DFT results

Formula, Case, Functional, Remark, Minimum energy thermochemically required for the reaction at 0 K [eV]
MnO2Cl⁻ formation by electron attachment to gas-phase MnO3Cl with loss of a neutral oxygen atom, -, B2GP-PLYP-D3(BJ)//ωB97X-D3(BJ), not checked against measurements; the double hybrid and the other functionals disagree; a ground state's spin is unsure; spin-contaminated, 4.55
the gas-phase dissociative ionization e⁻ + Rh(SiH3)(CO) → Rh(SiH3)⁺ (rearranged) + CO + 2 e⁻, -, CCSD(T)//ωB97X-D3(BJ), not checked against measurements; some of this molecule's thresholds have a large triples correction, 9.51
"gas-phase electron–ReOF5 collision process yielding the ReOF4⁺ fragment ion, a neutral F atom and 2 free electrons", -, r²SCAN-D4//ωB97X-D3(BJ), not checked against measurements, 13.32
gas-phase dissociative ionization e⁻ + Rh(OMe)2 → Rh(OMe)⁺ (rearranged) + OCH3 + 2 e⁻, -, r²SCAN-D4//ωB97X-D3(BJ), not checked against measurements, 10.38
the gas-phase dissociative ionization e⁻ + ZrO(OH)2 → Zr(OH)2 + O⁺ + 2 e⁻, -, CCSD(T)//ωB97X-D3(BJ), not checked against measurements; a ground state's spin is unsure, 21.10
"gas-phase dissociative ionization e⁻ + Fe(C4H6)(CO)3 → Fe(CO)3 + 1,3-C4H6⁺ + 2 e⁻", ligand: butadiene, r²SCAN-D4//ωB97X-D3(BJ), not checked against measurements; the double hybrid and the other functionals disagree, 11.28
gas-phase ion-pair formation e⁻ + MeOCH2CH2OMe → CH3OCHCH2OCH3⁺ + H⁻ + e⁻, "parent molecule: 1,2-dimethoxyethane", r²SCAN-D4//ωB97X-D3(BJ), not checked against measurements, 9.52
formation of the PH3⁺/Mo(CO)2⁻ ion pair in electron collisions with free Mo(CO)2(PH3) molecules, -, ωB97M-V//ωB97X-D3(BJ), not checked against measurements, 10.52
the gas-phase dissociative electron attachment e⁻ + Ni(NH2)2 → Ni(NH2)⁻ + NH2, -, PBE0-D3(BJ)//ωB97X-D3(BJ), not checked against measurements; a ground state's spin is unsure, 2.55
gas-phase ion-pair formation e⁻ + HMe-amd → Me-amd⁺ (rearranged) + H⁻ + e⁻, "parent molecule: N,N'-dimethylacetamidine", B2GP-PLYP-D3(BJ)//ωB97X-D3(BJ), not checked against measurements, 11.64
gas-phase dissociative electron attachment e⁻ + TiCl(OMe)2 → TiCl(OMe) + OCH3⁻, -, r²SCAN-D4//ωB97X-D3(BJ), not checked against measurements, 3.17
the gas-phase dissociative ionization e⁻ + CuCl(CNMe) → Cu(CNMe)⁺ + Cl + 2 e⁻, CNMe: methyl isocyanide, r²SCAN-D4//ωB97X-D3(BJ), not checked against measurements, 11.12
the gas-phase dissociative ionization e⁻ + Hf(MeCp)2 → Hf(MeCp)⁺ + MeCp + 2 e⁻, -, B2GP-PLYP-D3(BJ)//ωB97X-D3(BJ), not checked against measurements; a ground state's spin is unsure, 10.56
electron attachment to an isolated HfCl2(OH) molecule with dissociation into neutral HfCl2 and the OH⁻ anion, -, B2GP-PLYP-D3(BJ)//ωB97X-D3(BJ), not checked against measurements; spin-contaminated, 3.99
the gas-phase ion-pair formation e⁻ + TaO(NH2) → TaO⁺ + NH2⁻ + e⁻, -, B2GP-PLYP-D3(BJ)//ωB97X-D3(BJ), not checked against measurements, 11.24
gas-phase dissociative ionization e⁻ + TaCl4(SMe) → TaCl3(SMe) + Cl⁺ + 2 e⁻, -, r²SCAN-D4//ωB97X-D3(BJ), not checked against measurements, 16.77